First-principles data

Q: What does HSE06 (partly with r2SCAN force constants) + T-matrix and Boltzmann transport give for $\mathrm{B_{i}}$ in 4H-SiC (4H polytype, +3 charge state, free-carrier scattering neglected, directionally averaged) (remark: the same calculation in r2SCAN missed its lab check on dopants that give free carriers; the defect's scattering is probably a little low; from a small supercell, whose images affect the defect strongly)?
A: The defect concentration n$_{d}$ that lowers κ$_{L}$ by 10% at 300 K is 1.7e+19 cm^-3 and the defect concentration n$_{d}$ that lowers κ$_{L}$ by 50% at 300 K is 5.5e+20 cm^-3.

Task: estimate the r2SCAN + T-matrix and Boltzmann transport result for $\mathrm{Si_{i}}$ in ZB InP (q = +2, no scattering by free electrons or holes) (remark: this method missed its lab check on dopants that give free carriers; the defect's scattering is probably a little low).
Answer: defect concentration n$_{d}$ that lowers κ$_{L}$ by 10% at 300 K 3.4e+18 cm^-3 and defect concentration n$_{d}$ that lowers κ$_{L}$ by 50% at 300 K 5.4e+19 cm^-3

Q: What does r2SCAN + T-matrix and Boltzmann transport give for $\mathrm{As_{Al}}$ in w-AlN (defects of charge +2, no scattering by free electrons or holes, mean over crystal directions) (remark: this method missed its lab check on dopants that give free carriers; the defect's scattering is probably a little low)?
A: The defect concentration n$_{d}$ that lowers κ$_{L}$ by 10% at 300 K is 8.4e+18 cm^-3 and the defect concentration n$_{d}$ that lowers κ$_{L}$ by 50% at 300 K is 1.1e+20 cm^-3.

Q: What does PBEsol (partly with r2SCAN force constants) + T-matrix and Boltzmann transport give for $\mathrm{C_{O}}$ in B1 MgO (charge-neutral, N↑ − N↓ = 2) (remark: the same calculation in r2SCAN missed its lab check; leaves out scattering by the defect's spin or reorientation; the change in the bonds probably reaches beyond the atoms calculated)?
A: The defect concentration n$_{d}$ that lowers κ$_{L}$ by 10% at 300 K is 4.5e+19 cm^-3 and the defect concentration n$_{d}$ that lowers κ$_{L}$ by 50% at 300 K is 6.6e+20 cm^-3.

Task: estimate the PBEsol (partly with r2SCAN force constants) + T-matrix and Boltzmann transport result for Sn on As's site in zinc-blende GaAs [F-43m] (charge -1, no free-carrier scattering) (remark: the same calculation in r2SCAN missed its lab check on dopants that give free carriers; the defect's scattering is probably a little low).
Answer: defect concentration n$_{d}$ that lowers κ$_{L}$ by 10% at 300 K 1.9e+19 cm^-3 and defect concentration n$_{d}$ that lowers κ$_{L}$ by 50% at 300 K 5.1e+20 cm^-3

Q: What does PBEsol (partly with r2SCAN force constants) + T-matrix and Boltzmann transport give for $\mathrm{B_{In}}$ in ZnInGaO$_{4}$ [R3m] (ordered model, charge state 0, off-center B after relaxation, akin to a vacancy–interstitial complex, orientationally averaged) (remark: the same calculation in r2SCAN missed its lab check; the real, disordered material conducts heat much less well)?
A: The defect concentration n$_{d}$ that lowers κ$_{L}$ by 10% at 300 K is 1.8e+19 cm^-3 and the defect concentration n$_{d}$ that lowers κ$_{L}$ by 50% at 300 K is 3e+20 cm^-3.

Q: What does PBEsol (partly with r2SCAN force constants) + T-matrix and Boltzmann transport give for $\mathrm{P_{B}}$ in cubic BN (q = +2, no scattering by free electrons or holes) (remark: the same calculation in r2SCAN missed its lab check on dopants that give free carriers; the defect's scattering is probably a little low)?
A: The defect concentration n$_{d}$ that lowers κ$_{L}$ by 10% at 300 K is 1e+19 cm^-3 and the defect concentration n$_{d}$ that lowers κ$_{L}$ by 50% at 300 K is 1.8e+20 cm^-3.

Task: estimate the r2SCAN + T-matrix and Boltzmann transport result for $\mathrm{Co_{Ge}}$ in zincblende Ge$_{0.5}$Si$_{0.5}$ [F-43m] (ordered model, q = -1, without phonon-carrier scattering) (remark: this method missed its lab check on dopants that give free carriers; rough, as its electronic state depends on the k-points; the real, disordered material conducts heat much less well; rough, as its distortion may be an artifact of one k-point).
Answer: defect concentration n$_{d}$ that lowers κ$_{L}$ by 10% at 300 K 9.9e+17 cm^-3 and defect concentration n$_{d}$ that lowers κ$_{L}$ by 50% at 300 K 2.2e+19 cm^-3